DFT results

aqueous etch step in which acid hydrolysis with H$_3$O⁺ breaks the Si-N bond of SiF$_2$-NH in silicon nitride modeled as the ring cluster SiF$_2$NH(SiH$_2$NH)$_2$, 3 further explicit waters, etchant at 1 mol/L, associative path by ωB97M-V/SMD//B3LYP-D4 (remark: this method missed its lab check) -> relative free energy of the product complex (PC) at 25 °C, with the sum of the isolated reactants set to zero -55.7 kJ mol⁻¹